Simulation summary

amorphous InGaZnO4 (cooled at 3 K/ps), O atom (bonded to 1 In and 2 Ga; 3.81 Å from the defect) at interstitial H (charge -1; as a hydroxyl; nearest metals Ga at 2.4 Å, In at 2.7 Å, Ga at 2.7 Å, In at 2.9 Å and Ga at 3.2 Å) by r2SCAN (remark: such values missed their lab check; a learned potential made the glass; it may ionize in a larger cell; metals trap two of the electrons, and in HSE06 such forms are almost never as stable as charge +1) => nuclear quadrupole coupling constant C_Q of ¹⁷O 5.45 MHz, asymmetry parameter of the nuclear quadrupole interaction 0.86
amorphous In-Ga-Zn-O (In:Ga:Zn = 2:1:1), O atom (bonded to 3 In and 1 Zn at 1.96 to 2.30 Å), defect-free, melt-quenched sample 4 by LAK on r2SCAN geometries (remark: such values missed their lab check; a learned potential made the glass) => nuclear quadrupole coupling constant C_Q of ¹⁷O -2.08 MHz